Simulation summary

- F2NbS2 (space group P-1, #2), V_F[0] defect (site 1 of 2), 30-atom host supercell: r2SCAN+D3(BJ) total spin magnetic moment of the cell 1 μ_B, maximum atom-resolved spin moment 0.532 μ_B
- Cs3IrO4 (space group I4/mmm, #139), Pt_Ir defect, 1 of 4 replaced: r2SCAN total spin magnetic moment of the cell 9 μ_B, maximum atom-resolved spin moment 0.971 μ_B
- Na2NiO2 (space group Immm, #71), Al_Ni defect, 25% Al-doped, at a (100) biaxial strain of -0.5% (ordered structure's axes): r2SCAN total spin magnetic moment of the cell 0.997 μ_B, maximum atom-resolved spin moment 0.965 μ_B
- chalcopyrite AgGaS2 (space group I-42d), V substituting for Ag, 1 in 8: r2SCAN total spin magnetic moment of the cell 3.925 μ_B, maximum atom-resolved spin moment 2.873 μ_B
- Cu2Al2SSe3 (space group C2), Co substituting for Cu, 8.33% Co: LDA total spin magnetic moment of the cell 2 μ_B, maximum atom-resolved spin moment 1.740 μ_B
- Cl3In, Ti_In defect in a sheet, 1 of 8 replaced: PBEsol total spin magnetic moment of the cell 1 μ_B, maximum atom-resolved spin moment 0.693 μ_B
- CsLiZrF6 (space group P312), neutral Li interstitial, 27-atom cell: r2SCAN total spin magnetic moment of the cell 1 μ_B
- ZnWO4 (space group P2/c), V substituting for Zn, 1 in 4: PBEsol total spin magnetic moment of the cell 3 μ_B, maximum atom-resolved spin moment 2.067 μ_B
- Al2Ga6N5P3 (space group Pm, #6), C_P defect (site 1 of 3), 1 of 6 replaced: PBEsol (remark: doubtful) total spin magnetic moment of the cell 0.104 μ_B, maximum atom-resolved spin moment 0.040 μ_B
- Al2BP2As (space group P3m1), neutral As vacancy, 54-atom cell: MGGAC total spin magnetic moment of the cell 1 μ_B, maximum atom-resolved spin moment 0.194 μ_B
- Si2Sn (space group P2/m, #10), As_Si defect (site 2 of 4), 1 of 16 replaced: GAM (remark: doubtful) total spin magnetic moment of the cell 0.258 μ_B, maximum atom-resolved spin moment 0.036 μ_B
- ordered Ga0.625Al0.375As (space group R3m, #160), Pb_Al defect (site 2 of 3), 1 of 9 replaced: PBEsol (remark: doubtful) total spin magnetic moment of the cell 0.373 μ_B, maximum atom-resolved spin moment 0.044 μ_B
- O8Sc2V3 (space group C2/m, #12), N_O defect (next to 1 Sc and 2 V), 1 of 16 replaced: HSE06 total spin magnetic moment of the cell 9 μ_B, maximum atom-resolved spin moment 1.608 μ_B
- In4GaN5 (space group I-4), Si substituting for N (next to 4 In), 1 in 15: r2SCAN total spin magnetic moment of the cell 1.074 μ_B, maximum atom-resolved spin moment 0.255 μ_B
- Y8CGe3Te4 (space group R-3m), neutral Y interstitial, 32-atom cell: PBEsol (remark: doubtful: the moment doesn't fit the electron count, so bands are partly filled on this k-mesh) total spin magnetic moment of the cell 0.657 μ_B, maximum atom-resolved spin moment 0.093 μ_B
- chalcopyrite CuAlS2 (space group I-42d), Te substituting for Al, 1 in 8: mBEEF (remark: doubtful) total spin magnetic moment of the cell 0.905 μ_B
- S2Se2SnZr (space group P-3m1, #164), Sb_Sn defect, 1 of 4 replaced: mTASK (remark: doubtful: the moment doesn't fit the electron count, so bands are partly filled on this k-mesh) total spin magnetic moment of the cell 0.556 μ_B, maximum atom-resolved spin moment 0.101 μ_B
- Ag5Nb2S8Zn (space group P1, #1), two solute atoms near each other: HSE06 total spin magnetic moment of the cell 2 μ_B
- ordered Sc0.5Ga0.5N (space group R-3m, #166), V_Ga[0] defect, 28-atom host supercell: BEEF-vdW total spin magnetic moment of the cell 1.092 μ_B, maximum atom-resolved spin moment 0.104 μ_B
- CrMgO4 (space group C2/m, #12), N_O defect (site 3 of 5), 1 of 32 replaced: r2SCAN+rVV10 total spin magnetic moment of the cell 1 μ_B, maximum atom-resolved spin moment 0.585 μ_B
- AsNaNiO4 (space group R-3, #148), Cl_O defect (3-fold site), 1 of 24 replaced: r2SCAN+rVV10 total spin magnetic moment of the cell 11 μ_B, maximum atom-resolved spin moment 1.693 μ_B
- Ca3I16Mn6S2 (space group C2/m, #12), two solute atoms near each other: BEEF-vdW total spin magnetic moment of the cell 28 μ_B, maximum atom-resolved spin moment 4.385 μ_B
- AlGaMn (space group P4_2/mmc, #131), Mn_Al[0] defect, 24-atom host supercell: r2SCAN (remark: doubtful: two programs disagree under PBEsol) total spin magnetic moment of the cell 20.05 μ_B
- In6N8SiZn (space group P-42m, #111), Sb_Si defect, 1 of 4 replaced: SOGGA (remark: doubtful) total spin magnetic moment of the cell 0.479 μ_B, maximum atom-resolved spin moment 0.019 μ_B
- LaN3Zn3 (space group P6_3/mmc, #194), V_N[0] defect (3-fold site), 42-atom host supercell: HSE06 (remark: doubtful) total spin magnetic moment of the cell 0.500 μ_B, maximum atom-resolved spin moment 0.074 μ_B
- Al3PAs2 (space group P63mc), Ge substituting for As (site 1 of 2), 1 in 16: LDA (remark: doubtful: the moment doesn't fit the electron count, so bands are partly filled on this k-mesh) total spin magnetic moment of the cell 0.555 μ_B, maximum atom-resolved spin moment 0.212 μ_B
- K2N2O5 (space group P1, #1), V_O[0] defect (site 5 of 5), 54-atom host supercell: r2SCAN total spin magnetic moment of the cell 2 μ_B
- ordered Mg0.5Zn0.5Se (space group Cm, #8), V_Zn[0] defect (site 1 of 3), 24-atom host supercell: PBEsol (remark: doubtful: it relaxed to a cell whose proportions differ from the given one's by over 8%) total spin magnetic moment of the cell 1.287 μ_B, maximum atom-resolved spin moment 0.197 μ_B
- AgC4N3 (space group Ima2, #46), B_C defect (site 3 of 3), 1 of 32 replaced: r2SCAN+D3(BJ) total spin magnetic moment of the cell 1 μ_B, maximum atom-resolved spin moment 0.196 μ_B
- ClSSrTl (space group R3m, #160), N_S defect, 1 of 7 replaced: TASK total spin magnetic moment of the cell 0.986 μ_B
- Mg3Cd3Se5Te (space group P3m1), P substituting for Se (site 5 of 5), 1 in 20: r2SCANh (remark: doubtful) total spin magnetic moment of the cell 1 μ_B
- Ag2GeTe4Zn (space group I-4, #82), vanadium atom occupying a germanium lattice site, 1 of 4 replaced: r2SCAN total spin magnetic moment of the cell 1 μ_B, maximum atom-resolved spin moment 1.718 μ_B